DFT results

SiH3 adsorbed on Ru/Si-terminated CsCl-type RuSi(110) precovered with 7.2 Cl per nm², 0.97 nm² cell
functional: rev-vdW-DF2
shortest Si–Ru bond length between adsorbate and surface: 2.43 Å
minimum Si(ads)-Si(surf) bond distance: 2.70 Å
shortest H–Ru bond length between adsorbate and surface: 1.70 Å
maximum Si-H bond length within the adsorbate: 1.73 Å